Computed values

thermal Ir ALD on Ir(111) using Ir(EtCp)(CO)2 followed by H<sub>2</sub>, doses: 10 Pa for 2 s then 100 Pa for 10 s, with 5 s purges; a mean-field microkinetic model on RPBE//rev-vdW-DF2 (worse than guessing on published processes) (remark: this model missed its lab check; the precursor already loosens a ligand as it lands; the model has no sink for the precursor's carbon, so any that stays limits growth; no growth of Ir; that may be false, as this functional puts deposition too far uphill); net GPC (Ir, 100 °C) 0.00 atoms/nm²; net GPC (Ir, 200 °C) 0.00 atoms/nm²; net GPC (Ir, 300 °C) 0.086 atoms/nm²
thermal ALD of IrSi on Si-terminated IrSi(011) (axes b < a < c) from Ir(acac)(CO)2, then SiCl4, then H2, doses: 10 Pa for 2 s then 100 Pa for 10 s then 100 Pa for 10 s, with 5 s purges, acac: acetylacetonate; a mean-field microkinetic model on optB88-vdW//rev-vdW-DF2 (worse than guessing on published processes) (remark: this model missed its lab check; growth from the precursor alone may be false; the precursor already loosens a ligand as it lands; the model has no sink for the precursor's carbon, so any that stays limits growth; saturation is unsure, as dense layers rebuild the surface; no growth of IrSi, with solid SiO2 favoured; that may be false, as this functional puts deposition too far uphill; not yet steady); net GPC (Ir, 200 °C) 0.11 atoms/nm²; net GPC (Si, 200 °C) 0.00 atoms/nm²